Computed values

## Hf6CP2 [P21/c]
r2SCAN meta-GGA results
formation energy from the elements: -0.96 eV atom⁻¹